At the r2SCAN level, a substitutional Au dopant (Au_Co) in cubic Co in Fm-3m (on 1 of 27 sublattice sites) shows a density of states within about 0.4 eV of the Fermi energy of 0.755 states/eV per atom, a DOS spin polarization near E_F of -65.47 % and a largest atomic spin magnetic moment of 1.910 Bohr magnetons.